Simulation summary

HSE06 ΔSCF on r2SCAN+rVV10 geometries run on hydroxylated wurtzite ZnO(0001), with 5.6 bridging OH per nm², N atom (bonded to 2 C and Hf; one of 2 alike) of intact adsorbed Hf(NMe2)4, coverage 0.92 per nm² (remark: its lab check passed, but had no case like this; the slab has an unscreened polarization field; the slab's own field lowers the top's lines by roughly 0.2 eV against the substrate's; a bond of the surface opens) finished: N 1s BE (vs. E_vac of the adsorbate-free surface, one-point calibration to experiment) = 400.27 eV
HSE06 ΔSCF on r2SCAN+rVV10 geometries run on amorphous Al2O3 with 7.2 OH per nm², N atom (in C12H31MoN4; bonded to C and Mo; one of 2 alike) of reacted Mo(NtBu)2(NMe2)2 (turned into C12H31MoN4 (with H from the slab, on O)), coverage 0.45 per nm² (remark: its lab check passed, but had no case like this; one small patch, and a learned potential made the glass; the surface is metastable, as it has a lower form; other products may be lower) finished: N 1s BE (vs. E_vac of the adsorbate-free surface, one-point calibration to experiment) = 402.89 eV
r2SCAN ΔSCF on r2SCAN+rVV10 geometries run on F-terminated m-HfO₂(1̄11) (18.3 F nm⁻²), N atom (bonded to 2 C and Ta; N-C 1.45 to 1.46 Å, N-Ta 1.94 Å; one of 2 alike) of intact adsorbed Ta(NMe2)5, surface coverage 0.76 nm⁻² (remark: its lab check passed, but had no case like this; the surface is metastable, as it has a lower form; a bond of the surface opens) finished: N 1s BE (vs. E_vac of the adsorbate-free surface, one-point calibration to experiment) = 406.45 eV
r2SCAN ΔSCF on r2SCAN+rVV10 geometries run on β-Si₃N₄ (0001) surface without adsorbates, surface N atom (bonded to 3 Si; 0.4 Å below the adsorbate-free surface's top heavy atom; one of 2 alike) beside reacted NF3 (split into N (on N) and 3 × F (on Si)), surface coverage 0.67 nm⁻² (remark: its lab check passed, but had no case like this; the surface is metastable, as it has a lower form; other products may be lower) finished: N 1s BE (vs. E_vac of the adsorbate-free surface, one-point calibration to experiment) = 402.47 eV, EB(N 1s) − EB(substrate N 1s) = -0.17 eV, initial-state term of ΔEB(N 1s) relative to the substrate line = -0.13 eV, final-state contribution to the N 1s core-level shift relative to the substrate peak = -0.04 eV
r2SCAN ΔSCF on r2SCAN+rVV10 geometries run on amorphous SiO₂ with 4.1 F atoms/nm², N atom (bonded to 2 C and Hf; one of 3 alike) of intact adsorbed Hf(NEt2)4, surface coverage 0.69 nm⁻² (remark: its lab check passed, but had no case like this; one small patch, and a learned potential made the glass; the surface is metastable, as it has a lower form) finished: N 1s BE (vs. E_vac of the adsorbate-free surface, one-point calibration to experiment) = 403.19 eV
PBEsol ΔSCF on r2SCAN+rVV10 geometries run on clean (101̄0) surface of AlN, surface N atom (bonded to 3 Al, and to Zn of the adsorbate; level with the adsorbate-free surface's top heavy atom) beside the adsorbed product of the step ZnEt2 → ZnEt* + Et*, surface coverage 1.08 nm⁻² (remark: its lab check passed, but had no case like this; the product may have lower forms) finished: N 1s BE (vs. E_vac of the adsorbate-free surface, one-point calibration to experiment) = 401.40 eV, EB(N 1s) − EB(substrate N 1s) = 0.04 eV
PBEsol ΔSCF on r2SCAN+rVV10 geometries run on bare GaN(10-10), surface N atom (bonded to 3 Ga, and to Hf of the adsorbate; 0.1 Å below the adsorbate-free surface's top heavy atom; one of 2 alike) beside intact adsorbed HfCl4, coverage 1.01 per nm² (remark: its lab check passed, but had no case like this) finished: N 1s BE (vs. E_vac of the adsorbate-free surface, one-point calibration to experiment) = 402.04 eV, EB(N 1s) − EB(substrate N 1s) = -0.04 eV
RPBE ΔSCF on r2SCAN+rVV10 geometries run on TiN(111), with a full layer of NH in the places of the next N, surface N atom (bonded to H and 3 Ti, and to Zr of the adsorbate; 0.1 Å above the adsorbate-free surface's top heavy atom; one of 2 alike) beside the adsorbed product of the step N-H* + ZrCl4 → N-ZrCl3* + HCl, coverage 1.08 per nm² (remark: its lab check passed, but had no case like this; an idealized termination; the product may have lower forms) finished: N 1s BE (vs. EF, one-point calibration to experiment) = 396.97 eV, EB(N 1s) − EB(substrate N 1s) = -0.25 eV
PBEsol ΔSCF on r2SCAN+rVV10 geometries run on bare Cu(111), N atom (bonded to 2 C and As, and to Cu of the surface) of intact adsorbed As(NMe2)3, coverage 1.14 per nm² (remark: its lab check passed, but had no case like this) finished: N 1s BE (vs. EF, one-point calibration to experiment) = 399.06 eV
PBEsol ΔSCF on r2SCAN+rVV10 geometries run on OH-terminated m-ZrO₂(1̄11) (4.5 bridging OH nm⁻²), N atom (bonded to 2 C and Zr; one of 2 alike) of intact adsorbed Zr(NMe2)4, surface coverage 0.75 nm⁻² (remark: its lab check passed, but had no case like this; a bond of the surface opens) finished: N 1s BE (vs. E_vac of the adsorbate-free surface, one-point calibration to experiment) = 402.47 eV
HSE06 ΔSCF on r2SCAN+rVV10 geometries run on Si(100)-p(2×2) (clean, buckled dimers), N atom (bonded to H, C and Si, and to Si of the surface) of intact adsorbed SiH2(NHtBu)2, surface coverage 0.42 nm⁻² (remark: its lab check passed, but had no case like this; at best metastable, as a reacted form is lower) finished: N 1s BE (vs. E_vac of the adsorbate-free surface, one-point calibration to experiment) = 404.72 eV